Calculated properties

HSE06+D3(BJ)//r2SCAN+rVV10 gives the clean m-HfO$_2$($\bar{1}$11) surface with an adsorbed In_6 cluster (most stable configuration found, no reaction with the surface) (remark: the same calculation in r2SCAN+rVV10 missed its lab check; a larger cell may hold a lower, longer shape; the program warned about an electronic state; the flat form isn't level) a binding energy per atom against isolated adatoms (positive if bound) of 0.69 eV, a binding energy per atom against free atoms (positive if bound) of 2.13 eV and an energy to split into adsorbed clusters of 4 and 2 atoms of 1.36 eV.
RPBE//rev-vdW-DF2 gives CH3CH2CH2C adsorbed on Ru(10-11) (remark: the same calculation in rev-vdW-DF2 missed its lab check) a formation energy (against CH4(g) and H2(g)) of 2.92 eV.
r2SCAN+rVV10 gives a surface Si atom (bonded to Si and 2 Ge, and to O of the adsorbate; level with the adsorbate-free surface's top heavy atom) beside reacted benzaldehyde (turned into C7H7O (with H from the slab, on Si)) on Si0.5Ge0.5(100)-(2×1), with one H on each dimer atom (coverage 0.82 per nm²) (remark: one random arrangement of the alloy; other products may be lower) a bond length Si-Si of 2.36 Å, a shortest bond length Si-Ge of 2.41 Å, a longest bond length Si-Ge of 2.46 Å and a bond length Si-O (to the adsorbate) of 1.65 Å.
transition-state theory on RPBE//r2SCAN+rVV10 predicts that the etch step *Ga + *OH + HF(g) → *Ga-F + H2O(g) (HF turning OH into H2O, with its F going to Ga) on OH-terminated a-InGaZnO$_4$, 6.9 OH/nm² (simulation cell with a 1.16 nm² cross-section parallel to the surface) (remark: not checked against measurements; one patch of a glass that a learned potential made; the barrier may be largely the molecule's release from another site; the products lie above the transition state; the surface is metastable, as it has a lower form) has a log10 of the rate of crossing the barrier in s⁻¹ (from the gas at 1 Torr, per free site, 600 °C) of 0.3, a log10 of the rate constant of crossing the barrier in s⁻¹ (from the adsorbed state, 25 °C) of 0.9, a log10 of the rate constant of crossing the barrier in s⁻¹ (from the adsorbed state, 250 °C) of 5.6 and a log10 of the rate constant of crossing the barrier in s⁻¹ (from the adsorbed state, 600 °C) of 8.2.
binary-encounter-Bethe (BEB) theory on Hartree-Fock orbitals with an ωB97M-V threshold gives gaseous Cu(OH)2 (name: dihydroxocopper) (remark: not checked against measurements; its ionization threshold is unsure; Hartree-Fock's electronic state may differ from DFT's) a total electron-impact ionization cross section at 12 eV of 0.0952 Å², a total electron-impact ionization cross section at 15 eV of 0.561 Å², a total electron-impact ionization cross section at 20 eV of 1.66 Å², a total electron-impact ionization cross section at 30 eV of 3.56 Å², a total electron-impact ionization cross section at 50 eV of 5.47 Å² and a total electron-impact ionization cross section at 70 eV of 6.20 Å².
HISS predicts that the N_O defect in a-Ga-Zn-O (Ga/Zn = 2/1) (Ga–O bond distances of 1.86, 1.92 and 2.02 Å at this oxygen site before the defect is introduced) (remark: a learned potential made the glass; not checked against measurements, and a related check on crystals missed; a single hole may be bound too weakly; one site in one model; includes a lasting rearrangement of the glass) has a transition level below conduction band (+1/0) of 2.12 eV and a transition level above valence band (+1/0) of 1.58 eV.
PBEsol (partly with r2SCAN force constants) + T-matrix and Boltzmann transport gives N on P's site in zinc-blende BP (space group F-43m) (neutral, 1e20 defects/cm³) (remark: the same calculation in r2SCAN missed its lab check) a mean phonon-defect scattering rate from the force-constant change alone (1.5 THz) of 0.0024 ns⁻¹, a mean phonon-defect scattering rate from the force-constant change alone (2 THz) of 0.0082 ns⁻¹, a mean phonon-defect scattering rate from the force-constant change alone (3 THz) of 0.054 ns⁻¹, a mean phonon-defect scattering rate from the force-constant change alone (4 THz) of 0.24 ns⁻¹, a mean phonon-defect scattering rate from the force-constant change alone (6 THz) of 2.7 ns⁻¹ and a mean phonon-defect scattering rate from the force-constant change alone (8 THz) of 16 ns⁻¹.
optB88-vdW//rev-vdW-DF2 gives Al(CH$_2$CHCH$_2$)(CH$_3$)$_2$* → Al(CH$_3$)$_2$* + CH$_2$CHCH$_2$* on Al/Co-terminated CoAl(110) (remark: the same calculation in rev-vdW-DF2 missed its lab check; only an estimate, as no saddle converged) an energy of the transition state relative to the gas-phase reactant of -2.53 eV.
HSE06 hybrid DFT predicts that Se on Mo's site in free-standing monolayer MoSSe (Janus 2H) has a most stable charge with Fermi level in mid gap of 0.00 e, a highest stable charge of 1 e and a lowest stable charge of -1 e.
PBEsol + Boltzmann transport predicts that LuSi (space group Cmcm) (remark: the same calculation in r2SCAN missed its lab check) has a phonon-limited resistivity at 673 K (along a) of 120 μΩ cm, a phonon-limited resistivity at 673 K (along b) of 73.2 μΩ cm, a phonon-limited resistivity at 673 K (along c) of 22.3 μΩ cm and a phonon-limited resistivity at 673 K (averaged over directions) of 44.9 μΩ cm.
r2SCAN meta-GGA predicts that a free-standing 0.44 nm thick (100) film of CoSi2 (space group Fm-3m) (3 atomic layers, both faces Si-terminated) (remark: this method missed its lab check on elements' work functions) has a work function of 4.68 eV.
BEEF-vdW on rev-vdW-DF2 geometries gives an ordered monolayer of the alkene C13H26 (Si-H* + R-CH=CH2 → Si-CH2CH2R*, R = undecyl) on Si(111), with one H on each top Si atom (5.21 molecules per nm², 2 per cell) (remark: this kind of calculation missed its lab check; such changes were mostly too negative) a change in work function on coating (the step in the vacuum level, with no band bending) of -0.83 eV.
DFT (PBEsol) gives orthorhombic Pca2₁ ZrO$_2$ with Ce on 12.5% of cation sites, the dopants ordered in consecutive neighbouring cation planes perpendicular to the polar phase's a axis (homogeneous switching, Pca2_1 → Pbcm → Pca2_1 with O crossing the cation planes, stress-free Zr$_{28}$Ce$_4$O$_{64}$ cell) (remark: the same calculation in r2SCAN+rVV10 missed its lab check; real films switch at far lower fields) an intrinsic coercive field from the path's steepest slope (forward) of 13.1 MV/cm and an intrinsic coercive field from the path's steepest slope (backward) of 13.1 MV/cm.
r2SCAN-D4//ωB97X-D3(BJ) gives the reaction SiH$_2$Cl$_2$(g) + Si$_2$H$_6$(g) → SiH$_3$SiHCl$_2$(g) + SiH$_4$(g) (remark: not checked against measurements) an activation enthalpy at 298 K (from separated reactants, singlet path) of 230.5 kJ/mol.
LAK on r2SCAN geometries predicts that an O atom (bonded to 2 Ga and 1 Zn; to 2 Ga and 2 Zn without the defect; 3.58 Å from the defect) at interstitial H (charge -1; as a hydroxyl; nearest metals Ga at 2.4 Å, Zn at 2.4 Å, Zn at 2.7 Å, Zn at 3.1 Å and Zn at 3.2 Å) in a-GaZnO (Ga:Zn = 1:1) (remark: such values missed their lab check; a learned potential made the glass; metals trap two of the electrons, and in HSE06 such forms are almost never as stable as charge +1; includes a lasting rearrangement of the glass) has a quadrupole coupling C_Q of ¹⁷O of 3.95 MHz.
HSE06 on r2SCAN geometries predicts that an O atom (bonded to 1 In and 2 Zn; to 1 In and 3 Zn without the defect; 2.89 Å from the defect) at interstitial H (charge +1; as a hydroxyl; nearest metals In at 2.6 Å, In at 2.6 Å, Zn at 2.7 Å, Zn at 2.8 Å and Zn at 3.0 Å) in a-InZnO (In:Zn = 2:1) (remark: such values missed their lab check; a learned potential made the glass; includes a lasting rearrangement of the glass) has a quadrupole coupling C_Q of ¹⁷O of 4.18 MHz.
DD-RSH-CAM predicts that an Ir-for-Si substitution (Ir$_{Si}$) in α-quartz silicon(IV) oxide (space group No. 154) (remark: a further charge may be stable) has a lowest stable charge of -4 e.
LAK + Boltzmann transport gives Si-terminated fluorite NiSi2(111) roughened by 0.5 monolayer of its own atoms on random lattice sites (mean of 2 samples, cut with its top layer 0.78 Å above the next (Ni) layer, 151 Å² surface cell) (remark: the same calculation in r2SCAN missed its lab check on pure metals) a diffuseness 1 - p of electron scattering (share of drift momentum lost, 0 if specular) of 0.731 and an added resistivity times thickness per surface of a thick film of 22.90 μΩ cm nm.
r2SCAN+rVV10 predicts that dysprosium-doped AlN, rocksalt phase, doping level 33.3% of cation sites (zero pressure, one Al$_{32}$Dy$_{16}$N$_{48}$ SQS) has a mean Bader charge of Al of 2.49 e, a mean Bader charge of Dy of 1.90 e and a mean Bader charge of N of -2.29 e.
r2SCAN+rVV10//rev-vdW-DF2 gives Ta(CH$_3$O)$_3$(NH$_2$)* → Ta(CH$_3$O)$_3$(NH)* + H* on the N-terminated ε-TaN(10$\bar{1}$1) surface (remark: the same calculation in rev-vdW-DF2 missed its lab check; a stray imaginary mode, so a lower structure may lie near) an activation barrier from the adsorbed reactant of 1.10 eV.
rev-vdW-DF2 gives Rh(C$_2$H$_4$)F$_5$ on Rh(111) (remark: this method missed its lab check; some starts fell apart, so it may be short-lived) a formation energy (against Rh(s), CH4(g), HF(g) and H2(g)) of 3.45 eV.
RPBE//rev-vdW-DF2 predicts that the reaction AlBrI2* → AlI2* + Br* on Al-terminated Al3Ta(110) has an activation barrier from the adsorbed reactant of 0.28 eV and an energy of the transition state relative to the gas-phase reactant of -1.28 eV.
r2SCAN + SOC + Boltzmann transport with a constant mean free path predicts that MgGa$_2$ (space group No. 194) (cell and coordinates from the r²SCAN meta-GGA) (remark: the same calculation in r2SCAN missed its lab check) has an apparent carrier density from the size of the mean Hall coefficient at 295 K of 1.34 ×10²² cm⁻³ and a Hall mobility at 295 K per nm of mean free path of 2.69 cm²/(V s).
transition-state theory on HSE06-D3(BJ)//r2SCAN+rVV10 gives the reaction O-H* + Ru(tmm)(CO)3 → O-Ru(CO)3(tmm·H)* (Ru(tmm)(CO)3 = tricarbonyl(trimethylenemethane)ruthenium) at a full inhibitor layer of trimethoxy(propyl)silane (bound by Si(nPr)(OMe)3 + H* → SiC5H13O2* + CH4O; 2.3 per nm²) on hydroxylated monoclinic ZrO2(-111), with 4.5 bridging OH per nm² (1.33 nm² cell, gas at 10 Pa) (remark: not checked against measurements; from a constrained structure, not a true saddle; the final products' energy is unknown; with estimated vibrations) a log10 of the net rate per site in s⁻¹, ignoring competing reactions (150 °C) of -39.3, a log10 of the net rate per site in s⁻¹, ignoring competing reactions (250 °C) of -31.9 and a log10 of the net rate per site in s⁻¹, ignoring competing reactions (350 °C) of -26.8.
r2SCAN+rVV10 predicts that BCl$_3$ adsorbed on amorphous Si$_3$N$_4$ with 4.3 NH$_2$ and 4.3 NH per nm² (molecular adsorbate, areal density 0.86 nm⁻²) (remark: one small patch, and a learned potential made the glass; the surface is metastable, as it has a lower form) has a deformation energy of the surface of 0.73 eV, a deformation energy of the adsorbate of 1.61 eV, an interaction energy of the deformed adsorbate and surface of -4.12 eV, a nonlocal dispersion term of the adsorption energy of -0.36 eV, a zero-point energy change on adsorption of 0.03 eV and a highest harmonic wavenumber of the adsorbate of 951 cm-1.
rev-vdW-DF2 predicts that the reaction C$_2$H$_5$* + O* → C$_2$H$_4$* + OH* on the Ni(111) surface has a C-H distance in the transition state (breaking bond) of 1.50 Å, a H-O distance in the transition state (forming bond) of 1.31 Å, a magnitude of the transition state's imaginary frequency (rigid slab) of 1559 cm-1, a net Bader charge on the adsorbate in the transition state of -0.93 e and a zero-point correction to the forward barrier of -0.18 eV.
B3LYP-D4/C-PCM gives the second intermediate in the aqueous cleavage of the In-O bond of [In(OH)3-OSi(OH)3]⁻ (a cluster model of a silicate of In) by F⁻ (3 further explicit waters, etchant at 1 mol/L, a path on which the metal first binds the new group; at this point: with the bond whole and a new group other than water on the metal) (remark: continuum solvation is poor at so high a charge) a In-O distance (bond to the leaving group) of 2.594 Å, a In-F distance (new bond) of 2.115 Å and an angle between the new bond and the bond to the leaving group of 177 degrees.
ωB97M-V//ωB97X-D3(BJ) gives the gas-phase ion-pair formation e⁻ + MoO2Cl(OEt) → MoO2(OEt)⁺ + Cl⁻ + e⁻ (remark: not checked against measurements) a thermochemical threshold energy at 0 K of 9.22 eV.
optB88-vdW//r2SCAN+rVV10 predicts that the reaction Ru(EtCp)2 → Ru(EtCp)* + EtCp* (Ru(EtCp)2 = bis(ethylcyclopentadienyl)ruthenium) on Cu2O(100) with 5.6 bridging OH per nm² (a model of copper's native oxide) (1.43 nm² cell) (remark: not checked against measurements) has a reaction energy (from the separated reactants to the adsorbed products) of 1.62 eV.
rev-vdW-DF2 gives an overlayer of SiH$_3$ species on the NiSi(010) slab terminated by both Ni and Si atoms (bulk axes b < a < c) (1.16 nm² of surface per periodic cell) (remark: at best metastable in rev-vdW-DF2) a work function (0.9 per nm²) of 4.90 eV, a mean Bader charge per adsorbate (0.9 per nm²) of -0.05 e, a work function (2.6 per nm²) of 4.73 eV, a mean Bader charge per adsorbate (2.6 per nm²) of -0.05 e, a work function (6.1 per nm²) of 4.55 eV and a mean Bader charge per adsorbate (6.1 per nm²) of -0.21 e.
HSE06 hybrid DFT predicts that W$_2$As$_3$ (space group No. 12) (r²SCAN geometry, b < c < a setting) has a product ρλ of resistivity and mean free path (constant mean free path, from the conductivity's mean over directions) of 32.4 ×10⁻¹⁶ Ω m².
a mean-field microkinetic model on RPBE//rev-vdW-DF2 (worse than guessing on published processes) gives thermal ALD of Al3Sc on Al/Sc-terminated Al3Sc(111) from ScCp2Cl, then AlH(CH3)2 (doses: 10 Pa for 2 s then 100 Pa for 10 s, with 5 s purges) (remark: this model missed its lab check; the model has no sink for the precursor's carbon, so any that stays limits growth; the cycles deposit an excess of the co-reactant's metal, with solid C favoured; the co-reactant alone keeps depositing its own metal) a net Al growth per cycle (200 °C) of 11 atoms/nm², a net Sc growth per cycle (200 °C) of 0.00 atoms/nm², a net Al growth per cycle (300 °C) of 1000 atoms/nm², a net Sc growth per cycle (300 °C) of 0.00 atoms/nm², a net Al growth per cycle (400 °C) of 4100 atoms/nm² and a net Sc growth per cycle (400 °C) of 0.00 atoms/nm².